Simulation summary

amorphous-phase InGaZnO$_{4}$, Ga atom (neighbours O at 1.82, 1.82, 1.87 and 1.89 Å; nearest metal Ga at 2.93 Å; 2.61 Å from the defect) at interstitial H (charge +1; as a hydroxyl; nearest metals Ga at 2.4 Å, Zn at 2.6 Å, Ga at 2.6 Å, Ga at 3.1 Å and Zn at 3.1 Å)
functional: r2SCAN ΔSCF
remark: not checked against measurements; a learned potential made the glass; without the cell's charged background, about 0.2 eV higher per unit of positive charge
core-electron binding energy shift ΔCEBE of Ga 2p from the Ga mean in the defect-free film: 0.48 eV

methylated a-SiO$_{2}$ representing SiOCH, with surface densities of 2.8 nm⁻² for Si-CH$_{3}$ and 1.4 nm⁻² for OH, reaction O-H* + MoOCl4 → O-MoCl4(OH)*, 10 Pa gas pressure, 1.45 nm² cell
functional: transition-state theory on HSE06-D3(BJ)//r2SCAN+rVV10
remark: r2SCAN+rVV10 missed its lab check on sticking probabilities; one patch of a glass that a learned potential made; the product can fall back, so it assumes a further step that takes 1 s; the slab may have a lower form; with estimated vibrations
log10 of the net turnover frequency in s⁻¹ at 150 °C, neglecting competing reactions: -14.1
log10 of the net turnover frequency in s⁻¹ at 250 °C, neglecting competing reactions: -14.1
log10 of the net turnover frequency in s⁻¹ at 350 °C, neglecting competing reactions: -14.1
log10 of the net turnover frequency in s⁻¹ at 450 °C, neglecting competing reactions: -14.1

Ru (ruthenium metal) in P6$_{3}$/mmc, no. 194, Ag replacing Ru at the coherent twin interface with (10$\bar{1}$2) twin plane
functional: RPBE on r2SCAN geometries
remark: not checked against measurements; the reference site may not be converged
E$_{seg}$ at the tighter in-plane site of the fault, negative for binding: 0.123 eV
minimum segregation energy among sites near the fault, negative if attractive: -0.516 eV

HfSiO4 in I41/amd, vacancy of Si, charge -2, spin 1, about C2 symmetry, nucleus: Si with 4 O at 1.62 to 1.63 Å, 3.73 Å from the atom with the most spin, mean of 2 alike
functional: PBEsol on HSE06 geometries
remark: this charge is never the stable one; the isotropic part lacks core polarization
²⁹Si a$_{iso}$: -13.9 MHz
²⁹Si anisotropic hyperfine parameter b (with A∥ = a + 2b): -1.58 MHz